Formula; Space group; Method; Calculated bandgap [eV]
monoclinic SiOTe; P2_1/c, No. 14; hybrid DFT (HSE06); 2.38
cubic Ag3HgAsO4Te; P2_13, No. 198; DFT (r2SCAN); 0.40